Calculated properties

According to TM, the Pt_Pd defect in tetragonal In2AuPd (space group P4/mmm) (1 out of 8) has a density of states within about 0.4 eV of the Fermi level of 0.275 states/eV per atom.